{"formula": "K3CuO2", "sg": "P4_12_12", "xc": "r2SCAN+U", "density [g/cm³]": 2.94, "energy above competing phases [meV/atom]": -58}
{"formula": "TiV2O7", "sg": "C2", "xc": "r2SCAN+U", "density [g/cm³]": 3.05, "energy above competing phases [meV/atom]": 46}
{"formula": "As2Te2S", "sg": "R-3m", "xc": "r2SCAN+D4", "density [g/cm³]": 5.63, "energy above competing phases [meV/atom]": 35}
{"formula": "Mo5Ir3", "sg": "Amm2", "xc": "r2SCAN", "density [g/cm³]": 14.62, "energy above competing phases [meV/atom]": 137, "cohesive energy [eV/atom]": 6.29, "states at Fermi level [per eV per atom]": 0.95}
{"formula": "BaLa2MnO5", "sg": "I4/mcm", "xc": "r2SCAN+U", "density [g/cm³]": 6.45, "energy above competing phases [meV/atom]": 3}
{"formula": "Nd(OH)3", "sg": "P63/m", "measured": "density = 4.95 g/cm³", "xc": "r2SCAN+rVV10", "density [g/cm³]": 4.92, "energy above competing phases [meV/atom]": -65}
{"formula": "OsIr2ZnGa2Ge2", "sg": "Pnn2", "xc": "r2SCAN", "density [g/cm³]": 12.78, "energy above competing phases [meV/atom]": 51, "cohesive energy [eV/atom]": 4.94}
{"formula": "GeTe", "sg": "P2_13", "measured": "GeTe (R3m): density = 6.14 g/cm³, cohesive energy = 589 kJ/mol (heats of formation)", "xc": "r2SCAN", "density [g/cm³]": 6.04, "energy above competing phases [meV/atom]": 65, "cohesive energy [eV/atom]": 3.08}
{"formula": "YGaC", "sg": "C2/m", "case": "NM calculation", "xc": "vdW-DF-cx", "density [g/cm³]": 6.00, "states at Fermi level [per eV per atom]": 0.157}
{"formula": "CsNa7Br2", "sg": "P4/mmm", "xc": "optB86b-vdW", "density [g/cm³]": 2.17, "energy above competing phases [meV/atom]": 66, "states at Fermi level [per eV per atom]": 0.33}
{"formula": "Be2Si5N8", "sg": "P21/m", "xc": "r2SCAN", "density [g/cm³]": 3.26, "energy above competing phases [meV/atom]": 80, "cohesive energy [eV/atom]": 5.88}
{"formula": "Hf4Ni4Ga2SbAs", "sg": "C2", "xc": "r2SCAN", "density [g/cm³]": 10.42, "energy above competing phases [meV/atom]": 3, "cohesive energy [eV/atom]": 5.35}
{"formula": "ScCdSbTe", "sg": "P63mc", "xc": "r2SCAN", "density [g/cm³]": 5.59, "energy above competing phases [meV/atom]": 49, "cohesive energy [eV/atom]": 3.27}
{"formula": "Ni5O4(SO4)", "sg": "R-3m", "xc": "r2SCAN+U", "density [g/cm³]": 5.49}
{"formula": "InAlF4", "sg": "Imma", "xc": "r2SCAN", "density [g/cm³]": 4.24, "energy above competing phases [meV/atom]": 29, "cohesive energy [eV/atom]": 4.75}
{"formula": "ScZr3Te4", "sg": "P-3m1", "xc": "r2SCAN+rVV10", "density [g/cm³]": 7.15, "energy above competing phases [meV/atom]": 97, "cohesive energy [eV/atom]": 5.08, "states at Fermi level [per eV per atom]": 0.64}
{"formula": "Mg3W2Mo3N10", "sg": "Cmcm", "xc": "r2SCAN", "density [g/cm³]": 7.43, "energy above competing phases [meV/atom]": 195, "cohesive energy [eV/atom]": 5.45, "states at Fermi level [per eV per atom]": 0.45}
{"formula": "Ag2InAlTe4", "sg": "Pc", "xc": "r2SCAN", "density [g/cm³]": 5.56, "energy above competing phases [meV/atom]": 4, "cohesive energy [eV/atom]": 3.00}
{"formula": "LuHf2Be2Ge2", "sg": "Immm", "xc": "r2SCAN", "density [g/cm³]": 9.93, "energy above competing phases [meV/atom]": 41, "cohesive energy [eV/atom]": 5.26, "states at Fermi level [per eV per atom]": 0.44}
{"formula": "K7Ba5Cu7O12", "sg": "Amm2", "xc": "r2SCAN+U", "density [g/cm³]": 4.37, "energy above competing phases [meV/atom]": 15}
{"formula": "Pb12Bi2Se15", "sg": "Cmcm", "xc": "r2SCAN+rVV10", "density [g/cm³]": 8.09, "energy above competing phases [meV/atom]": 10, "cohesive energy [eV/atom]": 3.48}
{"formula": "Ir2Si3Te3", "sg": "R-3", "xc": "r2SCAN", "density [g/cm³]": 8.15, "energy above competing phases [meV/atom]": 5, "cohesive energy [eV/atom]": 4.82}
{"formula": "Ni3ZnAl2", "sg": "P-3m1", "xc": "r2SCAN", "density [g/cm³]": 6.99, "energy above competing phases [meV/atom]": 5, "cohesive energy [eV/atom]": 4.30, "states at Fermi level [per eV per atom]": 0.47}
{"formula": "Gd2CoIrB4", "sg": "Pmn2_1", "xc": "r2SCAN+rVV10", "density [g/cm³]": 10.38, "energy above competing phases [meV/atom]": 47, "cohesive energy [eV/atom]": 6.40}
{"formula": "TlSb2O6", "sg": "P-31m", "xc": "r2SCAN+rVV10", "density [g/cm³]": 7.21, "energy above competing phases [meV/atom]": 38, "cohesive energy [eV/atom]": 4.18, "states at Fermi level [per eV per atom]": 0.27}
{"formula": "Ba2Bi6O8Se3", "sg": "P-4m2", "xc": "BEEF-vdW", "density [g/cm³]": 7.24}
{"formula": "Mg4(NO3)(OH)5F2", "sg": "P1", "xc": "r2SCAN+rVV10", "density [g/cm³]": 2.08, "energy above competing phases [meV/atom]": 39, "cohesive energy [eV/atom]": 4.39}
{"formula": "Mg3V2O7(OH)2", "sg": "P-3m1", "xc": "r2SCAN+U", "density [g/cm³]": 2.46}
{"formula": "AlTi6N4", "sg": "P6_3/mmc", "xc": "r2SCAN", "density [g/cm³]": 4.83, "energy above competing phases [meV/atom]": 52, "cohesive energy [eV/atom]": 6.17, "states at Fermi level [per eV per atom]": 0.64}
{"formula": "RbAuAl2Te4", "sg": "C2/c", "xc": "r2SCAN", "density [g/cm³]": 4.56, "energy above competing phases [meV/atom]": 59, "cohesive energy [eV/atom]": 3.18}
{"formula": "SrO2", "sg": "Immm", "measured": "SrO2 (I4/mmm): density = 4.78 g/cm³", "xc": "r2SCAN", "density [g/cm³]": 4.35, "energy above competing phases [meV/atom]": 23, "cohesive energy [eV/atom]": 4.57}
{"formula": "YAlO3", "sg": "P63cm", "measured": "YAlO3 (perovskite, Pnma): density = 5.37 g/cm³ (single crystal)", "xc": "r2SCAN", "density [g/cm³]": 4.66, "energy above competing phases [meV/atom]": 98, "cohesive energy [eV/atom]": 6.79}